Simulation summary

When a neutral Sn vacancy (next to 6 Sn and 6 Ti) in TiNbCSn (space group P-6m2) (32-atom cell) is calculated with r2SCAN meta-GGA, the DOS near E_F (about ±0.4 eV) is 0.576 states/eV per atom.
We ran DFT (PBEsol) on Fe3AlSi2 (space group P6/mmm, hexagonal) and found that its calculated band-gap energy is 0.00 eV.
When the Zn_Cd⁰ defect (site 2 of 2) in MgCd2ZnS4 (space group I-4, tetragonal) (supercell of 32 atoms) is calculated with HSE06 hybrid DFT, the calculated maximum gap around the Fermi energy is 2.932 eV and the calculated gap between the highest occupied and lowest unoccupied levels is 2.932 eV.
When the V_Al⁰ defect (site 1 of 2) in ordered In0.75Al0.25As (space group Pm, monoclinic) (supercell of 32 atoms) is calculated with TASK, the calculated maximum gap around the Fermi energy is 1.099 eV and the calculated gap between the highest occupied and lowest unoccupied levels is 0.000 eV.
We ran HISS on a (110)-oriented surface of Cs5F4Cl (space group C2/m, monoclinic) (t_film = 8.1 Å) and found that its conduction band minimum below the vacuum level is 0.67 eV.
We ran MACE-MPA-0 (machine-learned potential) on Mg2Hg2Zn3CdS8 (space group Pm) and found that its average volume per atom is 23.4 Å^3/atom.
We ran MS-B86bl on the In_Al defect (next to 6 Al, 3 Co, 2 Ni and 3 Rh) in RhCoNiAl3 (space group P3m1, trigonal) (x_In = 5.56%) and found that its DOS near E_F (about ±0.4 eV) is 0.321 states/eV per atom, its spin polarization near the Fermi level is 24.09 % and its maximum site-projected spin moment is 1.097 μ_B.
When MgZn5STe4Se (space group Pm, monoclinic) is calculated with SevenNet-l3i5+D3(BJ) (machine-learned potential), the average volume per atom is 26.4 Å^3/atom.
When Cs2RbTaS2Se2 (space group Fmm2, orthorhombic) is calculated with HSE06 hybrid DFT (remark: doubtful: it includes the strain energy of another functional's geometry), the enthalpy of mixing ΔH_mix from the Fmm2 end members Rb3TaS2Se2 and Cs3TaS2Se2 is 8.224 meV/atom.
We ran AK13 on a neutral N vacancy (4-fold site) in ScAlN2 (space group Pmc21) (32-atom cell) and found that its total spin moment m_s of the cell is 1.001 μ_B and its maximum site-projected spin moment is 0.223 μ_B.
When Sn substituting for In (site 2 of 2) in In2Ga5P7 (space group Cm) (1 in 4) is calculated with SevenNet-l3i5 (machine-learned potential), the energy of substitution is 0.33 eV.
When a neutral W vacancy in W3Ni2N (space group P4132) (24-atom cell, from the pure elements) is calculated with MACE-MPA-0 (machine-learned potential), the E_form is 1.53 eV.